Simulation summary

hexagonal SrGeSi3O9 in P-6c2, ion: Cu, by: interstitial; the learned potential PET-MAD (on structures that it relaxed and DFT didn't); migration energy of interstitial copper from a machine-learned potential 1.38 eV
orthorhombic barium tetraborate in Pmn21, ion: Cu, by: interstitial; the learned potential PET-MAD (on structures that it relaxed and DFT didn't); migration energy of interstitial copper from a machine-learned potential 1.89 eV; MLIP copper interstitial migration energy for three-dimensional diffusion 2.09 eV